| Compound | Symmetry | Case | Theory | Result |
|---|---|---|---|---|
| monoclinic MoNbTi₂O₈ | C2/m, no. 12 | at 8 GPa | PBEsol | longest center-to-vertex distance in the Mo coordination polyhedron 2.009 Å; (V − V_0)/V_0 -3.165 % |
| monoclinic MoReS₂Se₂ | Cm, no. 8 | biaxial ε_∥ = +1.6%, (100) plane | PBE+D3(BJ) | longest center-to-vertex distance in the Mo coordination polyhedron 2.584 Å; out-of-plane strain normal to (100) -1.216 % |
| TiMo2SnS8 | C2/m | +2.25% uniaxial strain along [100] | PBEsol | longest center-to-vertex distance in the Mo coordination polyhedron 2.413 Å; average transverse strain -0.415 % |
| orthorhombic VWMoSi₆ | Fmm2, no. 42 | - | PBE | longest center-to-vertex distance in the Mo coordination polyhedron 2.634 Å |
| monoclinic WMo₃O₁₂ | Pm, no. 6 | biaxial ε_∥ = +1.2%, (001) plane | rVV10 | longest center-to-vertex distance in the Mo coordination polyhedron 2.213 Å; out-of-plane strain normal to (001) -1.746 % |
| monoclinic Ta₆Mo | C2/m, no. 12 | uniaxial strain ε = +2% along [010] | PBEsol | longest center-to-vertex distance in the Mo coordination polyhedron 2.789 Å; average transverse strain -0.690 % |
| monoclinic Cd₂WMoO₈ | P2, no. 3 | uniaxial strain ε = +1.2% along [001] | PBEsol | longest center-to-vertex distance in the Mo coordination polyhedron 1.912 Å; average transverse strain -0.438 % |
| WMo2S4Se2 | Cm | -1.5% uniaxial strain along [010] | PBE+D3(BJ) | longest center-to-vertex distance in the Mo coordination polyhedron 2.541 Å; average transverse strain 0.320 % |
| orthorhombic MoO₃ | Cmcm, no. 63 | uniaxial strain ε = +1.2% along [001] | rev-vdW-DF2 | longest center-to-vertex distance in the Mo coordination polyhedron 1.679 Å; average transverse strain -0.593 % |
| orthorhombic NbMo₅ | Cmmm, no. 65 | - | PBEsol | longest center-to-vertex distance in the Mo coordination polyhedron 3.203 Å |
| orthorhombic FeMoAs₂ | Pmn2₁, no. 31 | biaxial ε_∥ = -1.5%, (100) plane | PBE | longest center-to-vertex distance in the Mo coordination polyhedron 2.594 Å; out-of-plane strain normal to (100) 1.528 % |
| orthorhombic WMoO₆ | Cmm2, no. 35 | uniaxial strain ε = +1.5% along [001] | r2SCAN | longest center-to-vertex distance in the Mo coordination polyhedron 1.795 Å; average transverse strain -0.474 % |
| orthorhombic TaWMo₂P₄ | Pmm2, no. 25 | biaxial ε_∥ = +0.8%, (001) plane | r2SCAN | longest center-to-vertex distance in the Mo coordination polyhedron 2.489 Å; out-of-plane strain normal to (001) -0.625 % |
| orthorhombic NbW₂MoS₈ | Pmm2, no. 25 | biaxial ε_∥ = +2%, (010) plane | PBE+D3(BJ) | longest center-to-vertex distance in the Mo coordination polyhedron 2.434 Å; out-of-plane strain normal to (010) -0.484 % |
| orthorhombic MoGeSi | Cmcm, no. 63 | biaxial ε_∥ = +2%, (010) plane | PBE | longest center-to-vertex distance in the Mo coordination polyhedron 2.729 Å; out-of-plane strain normal to (010) -0.758 % |
| monoclinic Mo₃ReS₄Se₄ | Pm, no. 6 | biaxial ε_∥ = +2.4%, (001) plane | r²SCAN+D3(BJ) | longest center-to-vertex distance in the Mo coordination polyhedron 2.577 Å; out-of-plane strain normal to (001) -1.257 % |
| monoclinic NbMo₅N₆ | C2/m, no. 12 | uniaxial strain ε = +1.5% along [001] | r2SCAN | longest center-to-vertex distance in the Mo coordination polyhedron 2.262 Å; average transverse strain -0.339 % |
| monoclinic MoCr₃O₈ | P2/m, no. 10 | uniaxial strain ε = -0.8% along [001] | PBEsol | longest center-to-vertex distance in the Mo coordination polyhedron 1.997 Å; average transverse strain 0.305 % |
| orthorhombic NbMoN₂ | Imm2, no. 44 | biaxial ε_∥ = +1.5%, (001) plane | r2SCAN | longest center-to-vertex distance in the Mo coordination polyhedron 2.234 Å; out-of-plane strain normal to (001) -0.889 % |
| monoclinic Mo₃ReS₅Se₃ | Cm, no. 8 | biaxial ε_∥ = +1.2%, (100) plane | PBE+D3(BJ) | longest center-to-vertex distance in the Mo coordination polyhedron 2.573 Å; out-of-plane strain normal to (100) -0.557 % |
| orthorhombic ZrMoGeSi₃ | Amm2, no. 38 | - | PBEsol | longest center-to-vertex distance in the Mo coordination polyhedron 2.743 Å |
| orthorhombic MoAg | Cmmm, no. 65 | - | PBE | longest center-to-vertex distance in the Mo coordination polyhedron 3.362 Å |
| monoclinic Ti₂MoIrSi₄ | Pm, no. 6 | biaxial ε_∥ = -4.5%, (001) plane | PBE | longest center-to-vertex distance in the Mo coordination polyhedron 2.674 Å; out-of-plane strain normal to (001) 6.946 % |
| orthorhombic ReMoO₆ | Cmmm, no. 65 | - | PBE | longest center-to-vertex distance in the Mo coordination polyhedron 1.927 Å |